Calculated properties

low-density amorphous structure of InGaZnO$_{4}$ at 5.53 grams per cubic centimetre, Ga atom (bonded to 4 O; 2.52 Å from the defect) at an O vacancy holding two H (charge 0; as two H on metals; the missing O was bonded to 1 In and 2 Ga; nearest metals Ga at 1.6 Å, In at 2.2 Å, Ga at 2.5 Å, Zn at 2.9 Å and Ga at 3.6 Å)
functional: r²SCAN
remark: such values missed their lab check; a learned potential made the glass
quadrupole coupling C_Q of ⁷¹Ga: 18.0 MHz
field-gradient asymmetry η: 0.63

amorphous oxide of In and Ga in the atomic ratio 1:1, Ga atom (bonded to 4 O; 3.51 Å from the defect) at an O vacancy holding one H (charge -1; as H on metal; the missing O was bonded to 2 In and 1 Ga; nearest metals Ga at 1.7 Å, In at 2.3 Å, In at 2.4 Å, Ga at 3.1 Å and In at 3.2 Å)
functional: LAK on r2SCAN geometries
remark: such values missed their lab check; a learned potential made the glass; metals trap two of the electrons, and in HSE06 such forms are almost never as stable as charge +1
quadrupole coupling C_Q of ⁷¹Ga: -19.3 MHz

amorphous oxide with a metal composition of In:Ga:Zn = 1:1:2, Ga atom (bonded to 4 O at 1.81 to 1.89 Å) (the higher in coupling of 2 such), defect-free, quenched sample 2
functional: r²SCAN
remark: such values missed their lab check; a learned potential made the glass
quadrupole coupling C_Q of ⁷¹Ga: -11.5 MHz
field-gradient asymmetry η: 0.47

amorphous oxide with a metal composition of In:Ga:Zn = 1:2:1, Ga atom (bonded to 4 O at 1.82 to 1.86 Å), defect-free, quenched sample 3
functional: HSE06 on r2SCAN geometries
remark: such values missed their lab check; a learned potential made the glass; the sign means little, as η is near 1
quadrupole coupling C_Q of ⁷¹Ga: -10.1 MHz

amorphous oxide of In and Ga in the atomic ratio 1:5, Ga atom (bonded to 4 O; 2.43 Å from the defect) at an O vacancy holding two H (charge +2; as one H on metal and a hydroxyl; the missing O was bonded to 1 In and 3 Ga; nearest metals Ga at 1.9 Å, Ga at 2.2 Å, Ga at 2.3 Å, In at 2.5 Å and Ga at 3.6 Å)
functional: HSE06 on r2SCAN geometries
remark: such values missed their lab check; a learned potential made the glass
quadrupole coupling C_Q of ⁷¹Ga: -21.4 MHz

amorphous oxide with a metal composition of In:Ga:Zn = 1:3:2, Ga atom (bonded to 4 O; to 5 O without the defect; 2.32 Å from the defect) at an O vacancy (charge +2; the missing O was bonded to 3 Ga; nearest metals Ga at 2.3 Å, Ga at 2.6 Å, Ga at 2.8 Å, Ga at 2.8 Å and Zn at 2.9 Å)
functional: LAK on r2SCAN geometries
remark: such values missed their lab check; a learned potential made the glass
quadrupole coupling C_Q of ⁷¹Ga: 21.8 MHz

a-Ga$_{2}$O$_{3}$, Ga atom (bonded to 4 O; 3.86 Å from the defect) at interstitial H (charge -1; as H on metal; nearest metals Ga at 1.5 Å, Ga at 2.3 Å, Ga at 3.0 Å, Ga at 3.4 Å and Ga at 3.5 Å)
functional: r²SCAN
remark: such values missed their lab check; a learned potential made the glass; usually not the lowest form at this charge; includes a lasting rearrangement of the glass
quadrupole coupling C_Q of ⁷¹Ga: -12.9 MHz
field-gradient asymmetry η: 0.57

amorphous oxide with a metal composition of In:Ga:Zn = 2:1:1, Ga atom (bonded to 4 O at 1.82 to 1.94 Å), defect-free, quenched sample 1
functional: HSE06 on r2SCAN geometries
remark: such values missed their lab check; a learned potential made the glass; the sign means little, as η is near 1
quadrupole coupling C_Q of ⁷¹Ga: -16.6 MHz